According to LC-ωPBE-D3(BJ)/SMD//B3LYP-D4 with no outer waters, the formation of [Zr(C$_{2}$H$_{4}$NO$_{2}$)(OH)(H$_{2}$O)$_{4}$]²⁺ from [Zr(OH)$_{2}$(H$_{2}$O)$_{6}$]²⁺ and C$_{2}$H$_{5}$NO$_{2}$ with release of 3 H$_{2}$O in aqueous solution (ligand, in any protonation state: acetohydroxamate) (remark: not checked against measurements, and ωB97M-V/SMD's mean absolute error on binding constants is 9.3 log units) has a logarithmic equilibrium constant log K at 25 °C of 14.2.
At the transition-state theory on RPBE with PBEsol's prefactor level, isolated Au(ads) on biaxially strained Ti(0001) (ε = −1.5%, compressive) (remark: not checked against measurements) shows a per-path rate constant for hopping in the lowest-barrier direction at 25 °C of 6.1e+10 s⁻¹.